{"compound": "CaSiF6", "space_group": "R-3", "method": "DFT (r2SCAN)", "crystal density [g/cm³]": 2.80, "energy above the convex hull of competing phases [meV atom⁻¹]": -65, "energy of cohesion [eV atom⁻¹]": 5.27, "observed": "CaSiF6 (phase not stated): density = 2.66 g/cm³ (291 K)"}
{"compound": "Gd15Cu16ScO48", "space_group": "R3", "method": "hybrid DFT (HSE06)", "crystal density [g/cm³]": 8.03, "energy above the convex hull of competing phases [meV atom⁻¹]": 134}
{"compound": "PbGeTeO6", "space_group": "P312", "method": "r²SCAN+rVV10", "crystal density [g/cm³]": 6.85, "energy above the convex hull of competing phases [meV atom⁻¹]": -16, "energy of cohesion [eV atom⁻¹]": 4.47}
{"compound": "LaSb3Se6", "space_group": "P21/m", "method": "r²SCAN+rVV10", "crystal density [g/cm³]": 5.61, "energy above the convex hull of competing phases [meV atom⁻¹]": 9, "energy of cohesion [eV atom⁻¹]": 3.66}
{"compound": "Ba2Sr2Au3", "space_group": "I213", "method": "r²SCAN+rVV10", "crystal density [g/cm³]": 7.42, "energy above the convex hull of competing phases [meV atom⁻¹]": 25, "energy of cohesion [eV atom⁻¹]": 3.49, "DOS at the Fermi level [per eV per atom]": 0.66}
{"compound": "Hg8Bi", "space_group": "P-1", "method": "r²SCAN+rVV10", "crystal density [g/cm³]": 12.67, "energy of cohesion [eV atom⁻¹]": 0.92, "DOS at the Fermi level [per eV per atom]": 0.32}
{"compound": "Ti2CrPd", "space_group": "Fm-3m", "method": "DFT (r2SCAN)", "crystal density [g/cm³]": 7.28, "energy above the convex hull of competing phases [meV atom⁻¹]": 158, "energy of cohesion [eV atom⁻¹]": 4.42, "DOS at the Fermi level [per eV per atom]": 0.43}
{"compound": "Sb2SiTe4", "space_group": "R-3m", "method": "r²SCAN+rVV10", "crystal density [g/cm³]": 6.09, "energy above the convex hull of competing phases [meV atom⁻¹]": 111, "energy of cohesion [eV atom⁻¹]": 2.91}
{"compound": "CdAlSbS", "space_group": "Pca21", "method": "DFT (r2SCAN)", "crystal density [g/cm³]": 4.50, "energy above the convex hull of competing phases [meV atom⁻¹]": 30, "energy of cohesion [eV atom⁻¹]": 3.11}
{"compound": "Cd32O30(O2)F", "space_group": "R-3m", "system": "no spin", "method": "DFT (r2SCAN)", "crystal density [g/cm³]": 8.03, "energy of cohesion [eV atom⁻¹]": 3.17, "DOS at the Fermi level [per eV per atom]": 0.023}
{"compound": "Ti4N", "space_group": "Pm-3m", "method": "DFT (r2SCAN)", "crystal density [g/cm³]": 4.75, "energy above the convex hull of competing phases [meV atom⁻¹]": 58, "energy of cohesion [eV atom⁻¹]": 5.52, "DOS at the Fermi level [per eV per atom]": 0.64}
{"compound": "Rh2Sb", "space_group": "Pnma", "method": "r²SCAN+rVV10", "crystal density [g/cm³]": 11.39, "energy above the convex hull of competing phases [meV atom⁻¹]": -3, "energy of cohesion [eV atom⁻¹]": 5.15, "DOS at the Fermi level [per eV per atom]": 0.60}
{"compound": "HgAs2", "space_group": "P-3m1", "method": "r²SCAN+D4", "crystal density [g/cm³]": 7.09, "energy above the convex hull of competing phases [meV atom⁻¹]": 24}
{"compound": "SrV10O15", "space_group": "Cmce", "method": "r²SCAN+U", "crystal density [g/cm³]": 5.00, "energy above the convex hull of competing phases [meV atom⁻¹]": -17}
{"compound": "CsCuHfTe3", "space_group": "Cmcm", "method": "r²SCAN+rVV10", "crystal density [g/cm³]": 6.64, "energy above the convex hull of competing phases [meV atom⁻¹]": -21, "energy of cohesion [eV atom⁻¹]": 4.11}
{"compound": "Hf4VO8", "space_group": "C2/m", "method": "r²SCAN+U+rVV10", "crystal density [g/cm³]": 9.04, "energy above the convex hull of competing phases [meV atom⁻¹]": 483, "DOS at the Fermi level [per eV per atom]": 0.22}
{"compound": "Tm3Co2Si3", "space_group": "Cmcm", "method": "DFT (r2SCAN)", "crystal density [g/cm³]": 8.48, "energy above the convex hull of competing phases [meV atom⁻¹]": -1, "DOS at the Fermi level [per eV per atom]": 0.34}
{"compound": "Cs2PbTe2", "space_group": "P21/c", "method": "DFT (r2SCAN)", "crystal density [g/cm³]": 4.78, "energy above the convex hull of competing phases [meV atom⁻¹]": 20, "energy of cohesion [eV atom⁻¹]": 2.71}
{"compound": "Ti5CuSn3", "space_group": "P63/mcm", "method": "DFT-PBEsol", "crystal density [g/cm³]": 7.02, "energy above the convex hull of competing phases [meV atom⁻¹]": -12, "DOS at the Fermi level [per eV per atom]": 0.99}
{"compound": "Sc6Cu2In", "space_group": "Immm", "method": "DFT (r2SCAN)", "crystal density [g/cm³]": 4.45, "energy above the convex hull of competing phases [meV atom⁻¹]": 33, "energy of cohesion [eV atom⁻¹]": 4.08, "DOS at the Fermi level [per eV per atom]": 0.65}
{"compound": "B-Ta2O5", "method": "DFT (r2SCAN)", "crystal density [g/cm³]": 8.75, "energy above the convex hull of competing phases [meV atom⁻¹]": -112, "energy of cohesion [eV atom⁻¹]": 7.39, "observed": "Ta2O5 (phase not stated): cohesive energy = 7.16 eV per atom (atomization enthalpy at 298 K, from measured heats, thermochemical cycle); Ta2O5 (α, tetragonal): density = 8.37 g/cm³"}
{"compound": "Si2Se", "space_group": "Cmcm", "method": "DFT (r2SCAN)", "crystal density [g/cm³]": 3.17, "energy above the convex hull of competing phases [meV atom⁻¹]": 56, "energy of cohesion [eV atom⁻¹]": 4.16}
{"compound": "Mg2PtCu3", "space_group": "R-3m", "method": "DFT (r2SCAN)", "crystal density [g/cm³]": 8.20, "energy above the convex hull of competing phases [meV atom⁻¹]": -6, "energy of cohesion [eV atom⁻¹]": 3.84, "DOS at the Fermi level [per eV per atom]": 0.26}
{"compound": "GdMnO3", "space_group": "Pnma", "method": "DFT (r2SCAN)", "crystal density [g/cm³]": 7.46, "energy above the convex hull of competing phases [meV atom⁻¹]": -41, "energy of cohesion [eV atom⁻¹]": 6.13}